Computed values

| Formula | Space group | Theory | Elastic constant C44 [GPa] | Poisson's ratio (Hill average) | Longitudinal speed of sound in a polycrystal [km/s] | Transverse speed of sound in a polycrystal [km/s] | Elastic Debye temperature [K] |
|---|---|---|---|---|---|---|---|
| N3Sc2Y | P-3m1, #164 | SevenNet-l3i5 (machine-learned potential) | 119.8 | 0.218 | 8.341 | 5.008 | 708.5 |